At the r2SCAN+SOC level, HfP2Sb2Zr3 in P3m1 shows an average DOS within approximately ±0.2 eV of the Fermi level of 0.235 states/eV per atom.
According to r2SCAN-L, Fe5MnPd2 in Pmmm ((001) biaxial strain, ε = +2%) has an average DOS within approximately ±0.2 eV of the Fermi level of 0.728 states/eV per atom, a spin polarization near the Fermi level of -62.06 % and a largest local magnetic moment (spin contribution) of 3.724 μ_B.
At the HSE12s level, NiTe2 in P63/mmc shows an average DOS within approximately ±0.2 eV of the Fermi level of 0.414 states/eV per atom.
At the r2SCAN+SOC level, CoNiSi2Zr2 in C2/m shows an average DOS within approximately ±0.2 eV of the Fermi level of 0.534 states/eV per atom.
According to r²SCAN, HfWSi in P-62m has an average DOS within approximately ±0.2 eV of the Fermi level of 0.910 states/eV per atom.
According to PBEsol, AuCu in Pm-3m has an average DOS within approximately ±0.2 eV of the Fermi level of 0.300 states/eV per atom, a mean Fermi velocity ⟨vF⟩ of 10.91 10⁵ m/s, an elastic constant C11 of 165.3 GPa, an elastic constant C12 of 172.1 GPa and an elastic constant C44 of 86.05 GPa.
At the PBEsol level, Fe5SbAs3 in Imm2 shows an average DOS within approximately ±0.2 eV of the Fermi level of 0.828 states/eV per atom, a spin polarization near the Fermi level of -24.83 % and a largest local magnetic moment (spin contribution) of 1.920 μ_B.
At the HSE06 level, Al3Cu in P63/mmc shows an average DOS within approximately ±0.2 eV of the Fermi level of 0.370 states/eV per atom.